{"formula": "YZr2Pt2AuSb4", "sg": "I-42d, No. 122", "xc": "HSE06", "theoretical band gap [eV]": 0.73}